[r²SCAN+rVV10] V₂PaRb₃Te₆ (C2/m): theoretical direct gap E_g^dir = 0.66 eV, theoretical E_g (with SOC) = 0.59 eV
[r2SCAN] Au₃V₄Ta₂C₃ (C2/c): N_5d(E_F) of Ta in states/(eV·Ta atom) = 0.70, N_3d(E_F) of V in states/(eV·V atom) = 1.21, N_5d(E_F) of Au in states/(eV·Au atom) = 0.19, N_2p(E_F) of C in states/(eV·C atom) = 0.071
[r2SCAN] AlCu₂Pt₅ (Pbam): heat of formation = -0.4 eV/atom
[r2SCAN] NaCl-type ytterbium monosulfide: ε_2^inter(0.5 eV) = 25, ε_2^inter(0.75 eV) = 21, ε_2^inter(1 eV) = 12, ε_2^inter(1.25 eV) = 8.3, ε_2^inter(1.5 eV) = 6.3, ε_2^inter(2 eV) = 4.3
[r2SCAN] OsRhO₄ (Cmmm): maximum sphere-projected spin moment = 0.22 μ_B
[r2SCAN] Au10Zn6Ga (P-31m): N(E_F) = 0.27 per eV per atom
[r²SCAN+rVV10] Cs2CeI4Cl2 (C2/m): volume = 41 Å³ per atom
[r2SCAN] SrMg2PtIn (I4mm): per-atom electron population of the occupied Pt(5d) states = 9.5, platinum 5d band centre (filled states only, Fermi level at zero) = -3.08 eV, per-atom electron population of the occupied In(5s) states = 1.6, indium 5s band centre (filled states only, Fermi level at zero) = -5.53 eV, per-atom electron population of the occupied In(5p) states = 3.0, indium 5p band centre (filled states only, Fermi level at zero) = -1.86 eV